{"formula": "trigonal Al3AsSb2", "sg": "P3m1, #156", "xc": "PBE", "remark": "doubtful", "atomic volume [Å³/atom]": 28.0}
{"formula": "monoclinic ordered Hf0.5Zr0.5N", "sg": "C2/m, #12", "xc": "PBEsol", "atomic volume [Å³/atom]": 11.6}
{"formula": "orthorhombic ordered In0.75Al0.25As", "sg": "Amm2, #38", "xc": "MACE-MPA-0+D3(BJ) (machine-learned potential)", "atomic volume [Å³/atom]": 27.0}
{"formula": "monoclinic MgZnSn2Se4", "sg": "Pm, #6", "case": "(2+2) SL", "xc": "SevenNet-l3i5 (machine-learned potential)", "atomic volume [Å³/atom]": 28.7}